Q: What does r²SCAN give for Au7MgSr2 (P-4m2)?
A: The states at the Fermi level per eV per atom of its element (Sr 4d) is 0.53 and the states at the Fermi level per eV per atom of its element (Au 5d) is 0.10.

Task: estimate the r2SCAN+rVV10 result for Au2CuInTe4 (I-42m).
Answer: states at the Fermi level per eV per atom of its element (Cu 3d) 0.30, states at the Fermi level per eV per atom of its element (Au 5d) 0.38, states at the Fermi level per eV per atom of its element (In 5s) 0.019, states at the Fermi level per eV per atom of its element (In 5p) 0.078, states at the Fermi level per eV per atom of its element (Te 5s) 0.011 and states at the Fermi level per eV per atom of its element (Te 5p) 0.76